First-principles data

## InZr<sub>2</sub>C MAX phase, relaxed using the r2SCAN functional
DFT-PBEsol results
v<sub>F</sub> (Fermi-surface average): 6.01 ×10⁵ m/s

## Mo(NH<sub>3</sub>)Br<sub>2</sub>* → Mo(HBr)(NH<sub>2</sub>)Br* on the Mo/N-terminated β-Mo<sub>2</sub>N(001) surface
harmonic transition-state theory on optB88-vdW//rev-vdW-DF2 results
remark: the same calculation in rev-vdW-DF2 missed its lab check on barriers
log10(k<sub>1</sub>/s⁻¹), forward step, T = 200 °C: -5.2
log10(k<sub>1</sub>/s⁻¹), forward step, T = 300 °C: -2.0
log10(k<sub>1</sub>/s⁻¹), forward step, T = 400 °C: 0.2
decadic logarithm of the backward rate coefficient in s⁻¹ at 300 °C: 9.0

## Al/Nb co-doped orthorhombic Pbcn Hf<sub>0.5</sub>Zr<sub>0.5</sub>O<sub>2</sub> with 12.5% Al and 12.5% Nb on the cation sites, zero external stress, random alloy modelled by one Hf<sub>12</sub>Zr<sub>12</sub>Al<sub>4</sub>Nb<sub>4</sub>O<sub>64</sub> SQS
DFT (r2SCAN) results
remark: not checked against measurements
total energy difference with respect to the polar Pca2_1 polymorph: -12.8 meV per formula unit

## In single atom on a free-standing 1H-MoSe<sub>2</sub> monolayer with a single O-for-Se substitution in the top Se layer, deposited from above, final relaxed position
r²SCAN+rVV10 results
remark: the spin state depends on the k-mesh
Hirshfeld magnetic moment of In: 0.00 Bohr magnetons
net magnetic moment (spin): 1 Bohr magnetons

## Lu/Ta co-substituted Pca2₁ Hf<sub>0.5</sub>Zr<sub>0.5</sub>O<sub>2</sub> (Lu on 6.25% of cation sites, Ta on 6.25% of cation sites), zero external stress, random alloy modelled by one Hf<sub>14</sub>Zr<sub>14</sub>Lu<sub>2</sub>Ta<sub>2</sub>O<sub>64</sub> SQS
r²SCAN+rVV10 results
average low-frequency dielectric constant at constant strain: 23.1
κ along the long axis a (static, fixed strain): 20.4
ε<sub>22</sub>(0), electronic plus ionic, at fixed strain: 25.3
ε<sub>c</sub> at fixed strain (static, polar axis): 23.8

## I-covered Cu(100) (3.9 I atoms per nm² on the terrace), etch step *CuI + *I → CuI2(g) (the Cu is an adatom, and takes I from the terrace), lateral cell area of 1.01 nm²
rev-vdW-DF2//r²SCAN+rVV10 results
remark: not checked against measurements; its electronic state is in doubt; the open-shell product is less sure
ΔE<sub>rxn</sub> (to separated products): 3.24 eV
desorption energy of the product molecule: 3.26 eV
energy to desorb the gaseous product from its lowest-energy adsorbed form found: 3.56 eV

## H interstitial in amorphous In-Ga-O (In:Ga = 1:5), simulation cell of 180 atoms, sample ID 4
DD-PBE0 + transition-state theory with r²SCAN prefactors results
remark: a learned potential made the glass; the activation energy is too high, to judge by measurements
defect diffusivity at 100 °C in charge state +1, as log10(D in cm²/s): -19.7
defect diffusivity at 200 °C in charge state +1, as log10(D in cm²/s): -15.7
defect diffusivity at 300 °C in charge state +1, as log10(D in cm²/s): -13.1
defect diffusivity at 400 °C in charge state +1, as log10(D in cm²/s): -11.3

## gaseous Rh(SiH3)(CO)2, name: dicarbonyl(silyl)rhodium
ωB97M-V//ωB97X-D3(BJ) results
contribution of carbon 2p atomic orbitals to the molecular orbital holding the excess electron in the relaxed anion: 33 %
contribution of rhodium 4d atomic orbitals to the molecular orbital holding the excess electron in the relaxed anion: 16 %
contribution of oxygen 2p atomic orbitals to the molecular orbital holding the excess electron in the relaxed anion: 14 %
contribution of rhodium 5s atomic orbitals to the molecular orbital holding the excess electron in the relaxed anion: 12 %
contribution of silicon 3p atomic orbitals to the molecular orbital holding the excess electron in the relaxed anion: 12 %
contribution of silicon 3s atomic orbitals to the molecular orbital holding the excess electron in the relaxed anion: 5 %

## Ge(111), with one Cl on each top Ge atom, etch step Cl2(g) → Cl (near the surface, with no covalent bond to it) + Cl (on its neighbour Ge), with the surface's Ge-Ge parted (the first reaction of Cl2 near the Ge-Ge back bond of (*Ge)3GeCl), 1.25 nm² cell
RPBE//r²SCAN+rVV10 results
remark: r2SCAN+rVV10 missed its lab check on barriers; another bond may react more easily; its electronic state is in doubt
reaction barrier with respect to the adsorbed reactant: 1.97 eV
E<sub>TS</sub> − E<sub>separated</sub> reactants: 2.06 eV
reverse activation barrier, E<sub>a</sub>,rev: 0.25 eV
overall activation barrier (maximum energy increase from any state to a subsequent one): 2.06 eV

## splitting of chemisorbed SiH<sub>4</sub> into adsorbed SiH<sub>3</sub> and a hydrogen adatom on Si-terminated Mo<sub>5</sub>Si<sub>3</sub>(110)
harmonic transition-state theory on r²SCAN+rVV10//rev-vdW-DF2 results
remark: the same calculation in rev-vdW-DF2 missed its lab check on barriers; it probably has a faster way to split; only an estimate, as no saddle converged
log10(k<sub>1</sub>/s⁻¹), forward step, T = 200 °C: 10.6
log10(k<sub>1</sub>/s⁻¹), forward step, T = 300 °C: 11.1
log10(k<sub>1</sub>/s⁻¹), forward step, T = 400 °C: 11.4
log10 of the backward rate constant in site⁻¹ s⁻¹ at 300 °C and unit coverages: 4.7
log10 of the reaction probability per incident gas molecule at 300 °C: 0.0

## cluster of 2 Rh atoms on α-cristobalite SiO<sub>2</sub>(101) with 4.9 surface F per nm²
r²SCAN+rVV10 results
remark: this method missed its lab check; reactions weren't searched for, so a lower one may exist
energy of the surface-bond-breaking configuration relative to the lowest-energy intact configuration: -0.66 eV

## acetylacetonate species Zn(C<sub>2</sub>H<sub>5</sub>)(acac) adsorbed on the (110) face of molybdenum, acac: acetylacetonate
detailed balance with unit sticking on RPBE//rev-vdW-DF2 results
remark: the same calculation in rev-vdW-DF2 missed its lab check on binding energies; some starts fell apart, so it may be short-lived
common logarithm of the desorption rate coefficient k<sub>des</sub> in s⁻¹ at 200 °C: 6.9
common logarithm of the desorption rate coefficient k<sub>des</sub> in s⁻¹ at 300 °C: 9.2
common logarithm of the desorption rate coefficient k<sub>des</sub> in s⁻¹ at 400 °C: 10.7